Task: estimate the AMSET without the carriers' screening of phonons (r2SCAN's bands fitted to HSE06's, with spin-orbit coupling) result for KNaGa2Bi2Sb6 (Pmn21) (temperature: 600, bands: hse06, carriers: electrons, doping: 19).
Answer: share of polar phonons in the pure crystal's scattering of electrons at 600 K 83 %, rate at which polar phonons scatter electrons in the pure crystal at 600 K 51.4 per ps, conductivity with 10¹⁹ electrons per cm³ at 600 K by AMSET 90 S/cm and Seebeck coefficient with 10¹⁹ electrons per cm³ at 600 K by AMSET -369 μV/K

Q: What does r2SCAN give for AgAs2 (P21/c) (temperature: 600, carriers: electrons, doping: 19)?
A: The share of polar phonons in the pure crystal's scattering of electrons at 600 K is 62 %, the rate at which polar phonons scatter electrons in the pure crystal at 600 K is 17.6 per ps, the conductivity with 10¹⁹ electrons per cm³ at 600 K by AMSET is 213 S/cm, the electrons' deformation potential is 3.1 eV, the electronic permittivity, as AMSET was given it is 16.2 and the static permittivity, as AMSET was given it is 17.7.

Q: What does AMSET without the carriers' screening of phonons (r2SCAN's bands fitted to HSE06's, with spin-orbit coupling) give for zinc-blende GaSb (F-43m) (temperature: 600, bands: hse06, carriers: electrons, doping: 19)?
A: The share of polar phonons in the pure crystal's scattering of electrons at 600 K is 50 %, the rate at which polar phonons scatter electrons in the pure crystal at 600 K is 7.3 per ps, the conductivity with 10¹⁹ electrons per cm³ at 600 K by AMSET is 789 S/cm and the Seebeck coefficient with 10¹⁹ electrons per cm³ at 600 K by AMSET is -285 μV/K.

Q: What does AMSET without the carriers' screening of phonons (r2SCAN's bands fitted to HSE06's, with spin-orbit coupling) give for K2Na2InAl3Bi4Sb12 (Pm) (temperature: 600, bands: hse06, carriers: electrons, doping: 19)?
A: The share of polar phonons in the pure crystal's scattering of electrons at 600 K is 79 %, the rate at which polar phonons scatter electrons in the pure crystal at 600 K is 53.4 per ps, the conductivity with 10¹⁹ electrons per cm³ at 600 K by AMSET is 90 S/cm and the Seebeck coefficient with 10¹⁹ electrons per cm³ at 600 K by AMSET is -367 μV/K.

Task: estimate the AMSET without the carriers' screening of phonons (r2SCAN's bands fitted to HSE06's, with spin-orbit coupling) result for BeSnSb2 (I-42d).
Answer: share of polar phonons in the pure crystal's scattering of electrons at 600 K 93 %, ratio of the best axis's peak power factor with electrons at 600 K by AMSET to the worst axis's at that doping 6.4, peak power factor with electrons at 600 K by AMSET along the best axis 66.0 μW/(cm K²), conductivity with 10¹⁹ electrons per cm³ at 600 K by AMSET 345 S/cm and mobility with 10¹⁹ electrons per cm³ at 600 K by AMSET 212 cm²/(V s)

Q: What does AMSET without the carriers' screening of phonons (r2SCAN's bands fitted to HSE06's, with spin-orbit coupling) give for In3AsS3 (Cm)?
A: The share of polar phonons in the pure crystal's scattering of electrons at 600 K is 98 %, the ratio of the best axis's peak power factor with electrons at 600 K by AMSET to the worst axis's at that doping is 1.6, the peak power factor with electrons at 600 K by AMSET along the best axis is 3.4 μW/(cm K²), the conductivity with 10¹⁹ electrons per cm³ at 600 K by AMSET is 91 S/cm and the mobility with 10¹⁹ electrons per cm³ at 600 K by AMSET is 57 cm²/(V s).

Q: What does AMSET without the carriers' screening of phonons (r2SCAN's bands fitted to HSE06's, with spin-orbit coupling) give for AgMgGaSe3 (Cm)?
A: The share of polar phonons in the pure crystal's scattering of electrons at 600 K is 94 %, the ratio of the best axis's peak power factor with electrons at 600 K by AMSET to the worst axis's at that doping is 2.0, the peak power factor with electrons at 600 K by AMSET along the best axis is 6.0 μW/(cm K²), the conductivity with 10¹⁹ electrons per cm³ at 600 K by AMSET is 140 S/cm and the mobility with 10¹⁹ electrons per cm³ at 600 K by AMSET is 88 cm²/(V s).

Q: What does r2SCAN give for SbAsTe3 (C2/m) (temperature: 600, carriers: electrons, doping: 19)?
A: The share of polar phonons in the pure crystal's scattering of electrons at 600 K is 85 %, the rate at which polar phonons scatter electrons in the pure crystal at 600 K is 59.6 per ps, the conductivity with 10¹⁹ electrons per cm³ at 600 K by AMSET is 224 S/cm, the electrons' deformation potential is 2.4 eV and the electronic permittivity, as AMSET was given it is 33.8.

Task: estimate the AMSET without the carriers' screening of phonons (r2SCAN's bands fitted to HSE06's, with spin-orbit coupling) result for Ba4Bi2O (I4mm).
Answer: share of polar phonons in the pure crystal's scattering of electrons at 600 K 98 %, ratio of the best axis's peak power factor with electrons at 600 K by AMSET to the worst axis's at that doping 3.3, peak power factor with electrons at 600 K by AMSET along the best axis 3.8 μW/(cm K²), conductivity with 10¹⁹ electrons per cm³ at 600 K by AMSET 52 S/cm and mobility with 10¹⁹ electrons per cm³ at 600 K by AMSET 32 cm²/(V s)

Task: estimate the AMSET without the carriers' screening of phonons (r2SCAN's bands fitted to HSE06's, with spin-orbit coupling) result for ZrAt2 (P63/mmc) (temperature: 600, bands: hse06, carriers: electrons, doping: 19).
Answer: share of polar phonons in the pure crystal's scattering of electrons at 600 K 15 %, rate at which polar phonons scatter electrons in the pure crystal at 600 K 1.0 per ps and Seebeck coefficient with 10¹⁹ electrons per cm³ at 600 K by AMSET -468 μV/K

Q: What does AMSET without the carriers' screening of phonons (r2SCAN's bands fitted to HSE06's, with spin-orbit coupling) give for OsW2Te4 (P1)?
A: The share of polar phonons in the pure crystal's scattering of electrons at 600 K is 79 %, the ratio of the best axis's peak power factor with electrons at 600 K by AMSET to the worst axis's at that doping is 1.8, the peak power factor with electrons at 600 K by AMSET along the best axis is 27.7 μW/(cm K²), the conductivity with 10¹⁹ electrons per cm³ at 600 K by AMSET is 45 S/cm and the mobility with 10¹⁹ electrons per cm³ at 600 K by AMSET is 27 cm²/(V s).

Q: What does AMSET without the carriers' screening of phonons (r2SCAN's bands fitted to HSE06's, with spin-orbit coupling) give for SbSiTe3 (R-3) (temperature: 600, bands: hse06, carriers: electrons, doping: 19)?
A: The share of polar phonons in the pure crystal's scattering of electrons at 600 K is 91 %, the rate at which polar phonons scatter electrons in the pure crystal at 600 K is 60.3 per ps and the Seebeck coefficient with 10¹⁹ electrons per cm³ at 600 K by AMSET is -194 μV/K.